Calculations on the (010) facet of InPd₂ [Pnma, #62] (10.4-Å-thick slab) with LDA (remark: doubtful: it includes the strain energy of another functional's geometry) yield a surface energy γ of 1.60 J/m^2.